DFT results

Formula, Space group, System, Theory, Remark, Result
the (103) twin boundary in monoclinic HfO2, -, -, r²SCAN, a lower structure may exist; may depend on the cell's size, distance from the center of the largest interstitial hole to the nearest nucleus 2.41 Å
low-density non-crystalline InGaZnO4 (mass density 4.75 g/cm³), -, "O atom (of a hydroxyl; neighbours Zn at 1.91 Å (which has 4 O), In at 2.26 Å (4 O); H at 0.977 Å; 0.98 Å from the defect) at interstitial H (charge -1; as a hydroxyl; nearest metals Zn at 2.3 Å, Ga at 2.3 Å, In at 2.6 Å, In at 2.8 Å and In at 2.8 Å)", r²SCAN, "not checked against measurements; a learned potential made the glass; it may ionize in a larger cell; metals trap two of the electrons, and in HSE06 such forms are almost never as stable as charge +1; includes a lasting rearrangement of the glass; without the cell's charged background, about 0.2 eV higher per unit of positive charge; with the core hole its sign may differ", "initial-state O 1s binding energy relative to the average for oxygen in the defect-free film -0.53 eV; initial-state contribution to the O 1s binding energy shift, referenced to the same atom with no defect present -0.15 eV"
MeOH adsorbed on β-Si3N4(0001) with 6.0 OH and 6.0 NH per nm², -, "adsorbed as the whole molecule, 0.67 per square nanometre", r²SCAN+rVV10, "the surface is metastable, as it has a lower form", "E_def,surf 0.33 eV; deformation energy of the adsorbate 0.02 eV; interaction energy of the strained adsorbate and surface in the distortion/interaction analysis -1.06 eV; E_c^nl contribution to E_ads -0.14 eV; change in zero-point vibrational energy on adsorption 0.07 eV; ω_max of the adsorbate (harmonic) 3480 1/cm"
clean ruthenium (0001) surface, -, "trimethylaluminium adsorbed on a full inhibitor layer of (dimethylamino)trimethylsilane (bound by SiMe3(NMe2) → SiC5H14N* + ½ H2; 1.9 per nm²), less one molecule per cell,, slab cell with a surface area of 1.57 nm²", r²SCAN+rVV10, not checked against measurements, non-dissociative adsorption energy (negative if bound) -1.94 eV
PH3 on clean β-Ga2O3(010), -, "adsorbed as the whole molecule, 0.73 per square nanometre", rev-vdW-DF2//r²SCAN+rVV10, "not checked against measurements; the surface is metastable, as it has a lower form", "electronic adsorption energy ΔE_ads, exothermic negative -1.09 eV"
GaAs (gallium(III) arsenide), "P63mc, hexagonal", "inversion domain boundary of the type IDB* on (11-20), image separation of 30 Å", HSE06 on r²SCAN geometries, not checked against measurements, calculated band gap of the perfect crystal 1.351 eV
bare Mo(110), -, "surface Mo atom (bonded to H and 10 Mo; level with the adsorbate-free surface's top heavy atom) beside reacted Ta(NMe2)5 (split into C8H24N4Ta (on Mo) and C2H6N (on Mo)), coverage 0.89 per nm²", RPBE ΔSCF on r²SCAN+rVV10 geometries, "its lab check passed, but had no case like this; other products may be lower", "Mo 3d5/2 binding energy (referenced to the Fermi level, calibrated to one measured line) 227.60 eV; Mo 3d5/2 core-level shift with respect to the substrate line -0.30 eV"
polar orthorhombic (Pca21) HfO2 with Ti on 6.25% of the cation sites, -, "(111) film, biaxial strain ε = -2%, one quasi-random cation arrangement in a Hf30Ti2O64 cell", r²SCAN+rVV10, -, V per cation 32.02 Å^3; mean polar off-site displacement of the anion sublattice from fluorite 0.302 Å; mean of the two in-plane normal stresses (positive in tension) -9.1 GPa
AlN(0001) with NH2 and NH3 coadsorbed in a 3:1 ratio and occupying all top-layer Al sites, -, "band of the torsion of NH2 bonded to Al (mixed with the wag of NH2 bonded to Al; the lower in wavenumber of 2 such; one mode per cell), A_cell = 1.0 nm²", r²SCAN+rVV10, the slab has an unscreened polarization field, contribution of the assigned motion to the band 57 %
reaction Ti(N(CH3)2)2(NH3)* → Ti(HN(CH3)2)(N(CH3)2)(NH2)* on N/Ti-terminated TiN(100), -, -, rev-vdW-DF2, this method puts whole depositions too far uphill, reaction energy with each species adsorbed separately -0.05 eV
H/Si0.5Ge0.5(100)-(2×1) at a coverage of one H on each dimer atom, -, "etch step (*Si)Si(OH)3 + H2O(g) + H2O(g) → *SiH + H2O(g) + Si(OH)4(g) (H2O breaking the last Si-Si back bond, with a second H2O as the proton's relay; once the site has reacted with 2 H2O), Si–O = 1.63/1.64/1.65 Å and Si–Si = 2.36 Å at the reacting Si before scission of its 2.36 Å bond, 1.22 nm² supercell", r²SCAN+rVV10, this method missed its lab check on barriers; may include the relief of strain in an etched pit; one random arrangement of the alloy, reverse activation energy relative to the adsorbed products 1.92 eV
gaseous Al(C2H5)2Br, -, 10 Pa diluted in 100 Pa N2, unimolecular rate theory on CCSD(T)//PBE0-D3(BJ), the same calculation in ωB97M-V missed its lab check on main-group rates, base-10 logarithm of the total one-step unimolecular dissociation rate in s⁻¹ at 100 °C -7.4; base-10 logarithm of the total one-step unimolecular dissociation rate in s⁻¹ at 200 °C -3.1; base-10 logarithm of the total one-step unimolecular dissociation rate in s⁻¹ at 300 °C -0.2; base-10 logarithm of the total one-step unimolecular dissociation rate in s⁻¹ at 400 °C 1.8; T(k_tot = 0.01 s⁻¹) for one-step unimolecular decomposition 235 °C
amorphous SiO2 slab with an areal density of 4.1 OH per nm², -, "etch step (*O)3SiF + H2O(g) → (*O)2SiF(OH) + *OH (H2O breaking the Si-O back bond), Si site with initial d(Si–F) = 1.59 Å and d(Si–O) = 1.60, 1.63, 1.63 Å, 1.45 nm² supercell", transition-state theory on ωB97M-V//r²SCAN+rVV10 with a CCSD(T) cluster correction, "r2SCAN+rVV10 missed its lab check on barriers; one patch of a glass that a learned potential made; one site of one small amorphous model; the reference surface relaxed to a lower form; the surface is metastable, as it has a lower form", "log10 of the rate in s⁻¹ at which a free site reacts over the barrier with the gas at 1 Torr, 250 °C -7.3; log10 of the rate in s⁻¹ at which a free site reacts over the barrier with the gas at 1 Torr, 600 °C -3.8; log10 of the first-order rate constant in s⁻¹ for reaction of the adsorbed reactant at 25 °C -14.3; log10 of the first-order rate constant in s⁻¹ for reaction of the adsorbed reactant at 250 °C -3.2; log10 of the first-order rate constant in s⁻¹ for reaction of the adsorbed reactant at 600 °C 2.7"
an extra Sn atom in amorphous AlN, -, mean over cells' lowest sites, DD-PBE0 on r²SCAN geometries, not checked against measurements; a learned potential made the glass, (2+/+) double donor level above the valence band 1.94 eV; (+/0) donor level above the valence band 2.22 eV
gas-phase dissociative electron attachment e⁻ + Ni(dmamp)2 → Ni(dmamp)⁻ + dmamp, -, dmamp: 1-dimethylamino-2-methyl-2-propoxo, ωB97M-V//ωB97X-D3(BJ), not checked against measurements; the double hybrid and the other functionals disagree; a ground state's spin is unsure, thermochemical reaction threshold ΔE(0 K) 4.29 eV
extra O atom at an interstitial site near the amorphous Al2O3/amorphous InGaZn4O7 interface, -, "7.0 Å into the amorphous InGaZn4O7 from interface 2, bonded to 1 In + 3 Zn at charge +2, bonded to 1 Ga + 2 In + 1 Zn at charge -2", HSE06, one site in one model; the defect moves or rebonds away from this site, "total spin magnetization in charge state 0 0.00 μB; nearest-neighbour distance of the O atom (O–Zn), q = 0 1.926 Å; net atomic charge on the O atom from IAO population analysis, charge state 0 -1.25 e"